Computed values

Task: estimate the PBE result for a (11-20)-oriented surface of IrCuAl4 (space group R-3m) (6.2 Å thick film).
Answer: avg. NN distance rNN 2.478 Å, extent of the slab's atomic coordinates along the surface normal 4.108 Å and min. internuclear distance 2.461 Å

Task: estimate the PBE result for a (11-20)-oriented surface of hexagonal WN (space group P-6m2) (10.0 Å thick film).
Answer: avg. NN distance rNN 2.156 Å, extent of the slab's atomic coordinates along the surface normal 8.468 Å and min. internuclear distance 2.109 Å

Q: What does PBE give for a (001)-oriented surface of FeB-type TiSi (space group Pnma) (10.0 Å thick film)?
A: The avg. NN distance rNN is 2.469 Å, the extent of the slab's atomic coordinates along the surface normal is 9.193 Å and the min. internuclear distance is 2.383 Å.

Q: What does PBEsol give for a (10-10)-oriented surface of wurtzite ZnTe (space group P6_3mc) (11.1 Å thick film)?
A: The avg. NN distance rNN is 2.584 Å, the extent of the slab's atomic coordinates along the surface normal is 9.146 Å and the min. internuclear distance is 2.521 Å.

Q: What does PBEsol give for a (111)-oriented surface of fluorite-type CoSi2 (space group Fm-3m) (9.2 Å thick film)?
A: The avg. NN distance rNN is 2.292 Å, the extent of the slab's atomic coordinates along the surface normal is 7.543 Å and the min. internuclear distance is 2.273 Å.

Task: estimate the PBE result for the (10-10) surface of wurtzite ZnS (space group P63mc) (13.3 Å film).
Answer: avg. NN distance rNN 2.310 Å, extent of the slab's atomic coordinates along the surface normal 11.43 Å and min. internuclear distance 2.224 Å

Q: What does PBE give for a (111)-oriented surface of L12 PtNi3 (space group Pm-3m) (6.3 Å thick film)?
A: The avg. NN distance rNN is 2.540 Å, the extent of the slab's atomic coordinates along the surface normal is 4.207 Å and the min. internuclear distance is 2.524 Å.

Task: estimate the PBEsol result for the (11-20) surface of Ga3Al2P5 (space group R3m) (5.8 Å film).
Answer: avg. NN distance rNN 2.338 Å, extent of the slab's atomic coordinates along the surface normal 4.272 Å and min. internuclear distance 2.317 Å

Q: What does PBE give for a (001)-oriented surface of CsGaS2-mC16 (space group C2/c) (8.3 Å thick film)?
A: The avg. NN distance rNN is 2.579 Å, the extent of the slab's atomic coordinates along the surface normal is 7.334 Å and the min. internuclear distance is 2.141 Å.

Q: What does PBEsol give for a (001)-oriented surface of orthorhombic IrSi (6.3 Å thick film)?
A: The avg. NN distance rNN is 2.373 Å, the extent of the slab's atomic coordinates along the surface normal is 5.212 Å and the min. internuclear distance is 2.364 Å.

Q: What does PBE give for a (100)-oriented surface of TaWSi4 (space group C2/m) (12.0 Å thick film)?
A: The avg. NN distance rNN is 2.593 Å, the extent of the slab's atomic coordinates along the surface normal is 10.47 Å and the min. internuclear distance is 2.548 Å.

Q: What does PBEsol give for a (100)-oriented surface of Ta2Mo2CN (space group I-4m2) (8.7 Å thick film)?
A: The avg. NN distance rNN is 2.088 Å, the extent of the slab's atomic coordinates along the surface normal is 6.987 Å and the min. internuclear distance is 2.026 Å.

Task: estimate the PBEsol result for a (110)-oriented surface of LiVF4 (space group I4_1/a) (3.4 Å thick film).
Answer: avg. NN distance rNN 1.860 Å, extent of the slab's atomic coordinates along the surface normal 2.276 Å and min. internuclear distance 1.793 Å

Task: estimate the PBE result for a (0001)-cut slab of Zn (approx. thickness 7 Å, Hg instead of the outermost Zn).
Answer: avg. NN distance rNN 2.633 Å, height difference Δz between the highest and lowest atoms 6.291 Å and substituent–host NN distance in the slab 3.494 Å

Task: estimate the PBE result for a (11-20)-oriented surface of BePdF6 (space group R-3) (12.0 Å thick film).
Answer: avg. NN distance rNN 1.744 Å, extent of the slab's atomic coordinates along the surface normal 12.09 Å and min. internuclear distance 1.564 Å

Q: What does PBEsol give for a (110)-oriented surface of NaCl-type SrSe (6.6 Å thick film)?
A: The avg. NN distance rNN is 3.054 Å, the extent of the slab's atomic coordinates along the surface normal is 4.378 Å and the min. internuclear distance is 3.010 Å.